Computed values

Formula & System & Method & E_surf [J m⁻²] \\
\hline
AlB2-type CrB2(10-11) surface & 9.6 Å film & PET-OMat-S (machine-learned potential) & 1.39 \\